Formula; System; Theory; Remark; Ground-state q_Bader(Hf) [e]; Final-state Bader charge of Hf, including the core-hole charge [e]
amine-functionalized monoclinic HfO₂(001) bearing 3.8 bridging NH₂ and 3.8 bridging OH groups per square nanometer; "surface Hf atom (bonded to 5 O and N, and to O of the adsorbate; 1.2 Å below the adsorbate-free surface's top heavy atom) beside reacted H2O (split into OH (on Hf) and H (on N)), coverage 0.95 per nm²"; r2SCAN on r2SCAN+rVV10 geometries; "the surface is metastable, as it has a lower form; other products may be lower"; 2.62; 2.77